orthorhombic BaYAgS2Se in Cmcm, V_Se^× defect, 36-atom supercell | HSE06 | calculated widest gap near the Fermi level 1.755 eV | calculated gap between filled and empty levels 1.755 eV
rhombohedral HgZn5Se6 in R3, Zn_i^× defect, 24-atom supercell | HSE06 | calculated widest gap near the Fermi level 1.154 eV | calculated gap between filled and empty levels 1.154 eV
α-SrTa2O6, Hf_Sr defect, 1 of 4 replaced | N12 | calculated widest gap near the Fermi level 3.474 eV | calculated gap between filled and empty levels 0.000 eV [observed: undoped SrTa2O6 (orthorhombic, Pnma): band gap = 4.4 eV]
K2Pd3Se4 in Fddd, neutral He interstitial, 36-atom cell | HSE06 | calculated widest gap near the Fermi level 1.537 eV | calculated gap between filled and empty levels 1.537 eV